r2SCAN gives a neutral strontium monovacancy (V<sub>Sr</sub>) (site 1 of 2) in ordered Ba<sub>0.25</sub>Sr<sub>0.75</sub>S [P4/mmm] (supercell size: 32 atoms) (remark: doubtful: the moment doesn't fit the electron count, so bands are partly filled on this k-mesh) a total spin moment m<sub>s</sub> of the cell of 1.78 Bohr magnetons and a highest spin moment of any atom of 0.240 Bohr magnetons.
vdW-DF-cx predicts that P substituting for O (next to 4 La) in La2SnO5 [Pbam] (1 in 20) has a total spin moment m<sub>s</sub> of the cell of 1 Bohr magnetons and a highest spin moment of any atom of 0.499 Bohr magnetons.
r2SCAN gives a neutral barium monovacancy (V<sub>Ba</sub>) in BaClNSr [R3m] (supercell size: 28 atoms) a total spin moment m<sub>s</sub> of the cell of 2 Bohr magnetons and a highest spin moment of any atom of 0.595 Bohr magnetons.
optB88-vdW predicts that lithium incorporated on the tin sublattice (Li<sub>Sn</sub>) in O<sub>8</sub>SiSn<sub>6</sub> [I-4m2] (1 of 12 replaced) (remark: doubtful) has a total spin moment m<sub>s</sub> of the cell of 0.387 Bohr magnetons and a highest spin moment of any atom of 0.048 Bohr magnetons.
rMS-RPBEl predicts that a neutral Se-on-Ag antisite in SrYAgSe3 [C2/m] (36-atom cell) has a total spin moment m<sub>s</sub> of the cell of 0.999 Bohr magnetons and a highest spin moment of any atom of 0.223 Bohr magnetons.
GAM predicts that Nb substituting for Si in CuSiO3 [Pmma] (25% Nb) (remark: not the ground state) has a total spin moment m<sub>s</sub> of the cell of 2.999 Bohr magnetons and a highest spin moment of any atom of 0.474 Bohr magnetons.
HSE06 gives a neutral indium monovacancy (V<sub>In</sub>) (site 1 of 7) in AsIn<sub>7</sub>P<sub>6</sub> [P1] (supercell size: 28 atoms) (remark: doubtful) a total spin moment m<sub>s</sub> of the cell of 0.000 Bohr magnetons and a highest spin moment of any atom of 0.000 Bohr magnetons.
PBEsol predicts that a neutral rubidium monovacancy (V<sub>Rb</sub>) in BeI<sub>3</sub>Rb [C2/m] (supercell size: 30 atoms) (remark: doubtful: the moment doesn't fit the electron count, so bands are partly filled on this k-mesh) has a total spin moment m<sub>s</sub> of the cell of 0.796 Bohr magnetons and a highest spin moment of any atom of 0.046 Bohr magnetons.